DFT results

Formula; Space group; Method; DOS at the Fermi level (SOC included) [per eV per atom]
hexagonal Ti3Ir2Ga3; No. 189; r²SCAN; 0.24
rhombohedral CaBi3O6; No. 148; r²SCAN; 0.24